DFT results

[DFT (r2SCAN)] Ir2Ga (No. 10): per-atom electron population of the occupied Ir(5d) states = 7.9, Ir 5d-band center vs. EF (occupied states) = -3.25 eV, per-atom electron population of the occupied Ga(4s) states = 1.0, Ga 4s-band center vs. EF (occupied states) = -8.11 eV, per-atom electron population of the occupied Ga(4p) states = 2.2, Ga 4p-band center vs. EF (occupied states) = -4.99 eV
[r2SCAN+U] AgCuRuO4 (Imma): per-atom electron population of the occupied Ag(4d) states = 9.7, occupied Ag 4d band centre relative to the VBM = -2.20 eV, per-atom electron population of the occupied Cu(3d) states = 9.3, occupied Cu 3d band centre relative to the VBM = -3.87 eV, per-atom electron population of the occupied Ru(4d) states = 5.6, occupied Ru 4d band centre relative to the VBM = -4.36 eV
[DFT (r2SCAN)] Rb2TaPo3O12 (R-3m): per-atom electron population of the occupied O(2p) states = 4.9, O 2p-band center vs. EF (occupied states) = -3.08 eV
[DFT (r2SCAN)] Al2(B3O7)(OH) (Pnma): per-atom electron population of the occupied Al(3p) states = 0.7, occupied Al 3p band centre relative to the VBM = -3.60 eV, per-atom electron population of the occupied H(1s) states = 0.3, occupied H 1s band centre relative to the VBM = -5.68 eV, per-atom electron population of the occupied B(2p) states = 1.1, occupied B 2p band centre relative to the VBM = -4.19 eV
[DFT (r2SCAN)] LaYNi4In2 (No. 25): per-atom electron population of the occupied La(5d) states = 2.5, La 5d-band center vs. EF (occupied states) = -2.55 eV, per-atom electron population of the occupied La(4f) states = 0.2, La 4f-band center vs. EF (occupied states) = -1.70 eV, per-atom electron population of the occupied Y(4d) states = 2.1, Y 4d-band center vs. EF (occupied states) = -2.48 eV
[r2SCAN+rVV10] SrBi (C2/m): per-atom electron population of the occupied Bi(6s) states = 1.8, Bi 6s-band center vs. EF (occupied states) = -10.54 eV, per-atom electron population of the occupied Bi(6p) states = 4.3, Bi 6p-band center vs. EF (occupied states) = -1.95 eV
[DFT (r2SCAN)] Li3Au (No. 225): per-atom electron population of the occupied Au(5d) states = 9.9, Au 5d-band center vs. EF (occupied states) = -4.59 eV
[r2SCAN+rVV10] AgCd2GaSe4 (No. 121): per-atom electron population of the occupied Ag(4d) states = 9.9, occupied Ag 4d band centre relative to the VBM = -2.99 eV, per-atom electron population of the occupied Cd(4d) states = 10, occupied Cd 4d band centre relative to the VBM = -8.20 eV, per-atom electron population of the occupied Ga(4s) states = 1.0, occupied Ga 4s band centre relative to the VBM = -7.63 eV
[DFT (r2SCAN)] Ca2Pt3AgZn4 (No. 115): per-atom electron population of the occupied Pt(5d) states = 9.4, Pt 5d-band center vs. EF (occupied states) = -3.19 eV, per-atom electron population of the occupied Ag(4d) states = 9.8, Ag 4d-band center vs. EF (occupied states) = -5.32 eV, per-atom electron population of the occupied Zn(3d) states = 10, Zn 3d-band center vs. EF (occupied states) = -7.41 eV
[r2SCAN+U+rVV10] FeGeF4 (No. 15): per-atom electron population of the occupied Fe(3d) states = 6.1, occupied Fe 3d band centre relative to the VBM = -3.32 eV, per-atom electron population of the occupied Ge(4s) states = 1.6, occupied Ge 4s band centre relative to the VBM = -4.94 eV, per-atom electron population of the occupied Ge(4p) states = 1.0, occupied Ge 4p band centre relative to the VBM = -4.90 eV
[r2SCAN+U] RbLiCu2(SO4)2(OH)·H2O (Cm): per-atom electron population of the occupied S(3p) states = 1.2, occupied S 3p band centre relative to the VBM = -8.15 eV, per-atom electron population of the occupied O(2p) states = 5.0, occupied O 2p band centre relative to the VBM = -5.24 eV
[r2SCAN+rVV10] CsRb2TcBr8 (No. 10): per-atom electron population of the occupied Cs(5p) states = 6.0, Cs 5p-band center vs. EF (occupied states) = -7.76 eV, per-atom electron population of the occupied Rb(4p) states = 6.0, Rb 4p-band center vs. EF (occupied states) = -10.12 eV, per-atom electron population of the occupied Tc(4d) states = 5.3, Tc 4d-band center vs. EF (occupied states) = -3.61 eV
[r2SCAN+U+rVV10] KSrMnI5 (No. 15): per-atom electron population of the occupied K(3p) states = 6.0, occupied K 3p band centre relative to the VBM = -12.91 eV, per-atom electron population of the occupied Mn(3d) states = 5.3, occupied Mn 3d band centre relative to the VBM = -3.50 eV, per-atom electron population of the occupied I(5p) states = 5.7, occupied I 5p band centre relative to the VBM = -1.16 eV
[DFT (r2SCAN)] BaSr2Mg2 (No. 127): per-atom electron population of the occupied Ba(5p) states = 6.0, Ba 5p-band center vs. EF (occupied states) = -14.56 eV
[r2SCAN+rVV10] C3H8O6P2Zn (No. 14): per-atom electron population of the occupied Zn(3d) states = 9.9, occupied Zn 3d band centre relative to the VBM = -3.52 eV, per-atom electron population of the occupied H(1s) states = 0.6, occupied H 1s band centre relative to the VBM = -4.72 eV, per-atom electron population of the occupied C(2p) states = 3.3, occupied C 2p band centre relative to the VBM = -3.64 eV
[r2SCAN+rVV10] SnTe2 (R-3m): per-atom electron population of the occupied Sn(5s) states = 1.5, Sn 5s-band center vs. EF (occupied states) = -7.53 eV, per-atom electron population of the occupied Sn(5p) states = 2.3, per-atom electron population of the occupied Te(5s) states = 1.8, Te 5s-band center vs. EF (occupied states) = -10.95 eV, per-atom electron population of the occupied Te(5p) states = 4.2